According to DFT (r2SCAN), InAuPtPd (space group F-43m) has a mean Bader basin volume (Pd) of 16.1 Å³, a mean Bader basin volume (Pt) of 19.0 Å³, a mean Bader basin volume (Au) of 17.8 Å³ and a mean Bader basin volume (In) of 14.4 Å³.
According to DFT (r2SCAN), CuZr3 (space group Cmcm) has a width of hyperbolic range of 0.00 eV and a mean interband ε2 from 800 to 2500 nm of 50.
At the DFT (r2SCAN) level, Hg2OCl (space group C2/c) shows an electron effective mass of 0.80 electron masses.
At the r2SCAN+rVV10 level, vanadium(IV) sulfide (space group P63/mmc) shows a formation energy of -1.04 eV per atom.
At the DFT (r2SCAN) level, GaMgF5 (space group C2221) shows a field gradient Vzz (Mg) of -0.69 ×10²¹ V/m², a field gradient's asymmetry (Mg) of 0.73, a quadrupole coupling size (Mg) of 3.33 MHz, a highest NQR line (Mg) of 0.921 MHz, a field gradient Vzz (Ga) of -5.95 ×10²¹ V/m² and a field gradient's asymmetry (Ga) of 0.24.
According to r2SCAN+rVV10 shifted to the HSE06 gap, C8H6O2 (space group P21/c) has an onset of direct absorption at 1 per μm of 4.26 eV, a theoretical onset above band gap of 0.29 eV, an onset of direct absorption at 10 per μm of 4.52 eV, a direct absorption at 589 nm of 0.00 per μm and an efficiency of an ideal solar cell 0.5 μm thick by direct absorption of 0.0 %.
At the r2SCAN+rVV10 level, Sr2Ag4Sb3As (space group P-4m2) shows a theoretical band gap of 0.00 eV.
At the r2SCAN+rVV10 level, C4H11NO4 (space group P21) shows an energy above hull of 89 meV/atom, a cohesive energy of 4.26 eV/atom and a density of 1.54 g/cm³.
At the r2SCAN+rVV10 level, Bi2CeCs3S6 (space group C2/m) shows an electron mass (at 6° from a) of 0.57 m_e, an electron mass (along b) of 0.70 m_e and an electron mass (at 6° from the normal to the ab plane) of 4.8 m_e.
According to r2SCAN+rVV10, AuLa8As3Te4 (space group R-3m) has a volume of 31.7 Å³ per atom.
At the r2SCAN+rVV10 level, Rb2Te3 (space group Immm) shows a mean Bader basin volume (Rb) of 29.6 Å³ and a mean Bader basin volume (Te) of 45.3 Å³.
At the DFT (r2SCAN) level, NiMoSi (space group Pnma) shows a theoretical band gap of 0.00 eV.
At the DFT (r2SCAN) level, Hf4Ti2Ge3C3 (space group C2/c) shows a nearest neighbours (Ti–C) of 2.16 Å, a nearest neighbours (Hf–C) of 2.25 Å and a nearest neighbours (Ti–Ge) of 2.74 Å.
At the DFT (r2SCAN) level, ScPd5Cu2 (space group Pbam) shows a resistivity times mean free path along worst axis of 27.9 ×10⁻¹⁶ Ω m².
According to DFT (r2SCAN), Cu2EuSrS2F2 (space group P4mm) has a volume of 16.6 Å³ per atom.
According to hybrid DFT (HSE06), PaAgNa2Te4 (space group P2/m) has a theoretical band gap of 0.94 eV.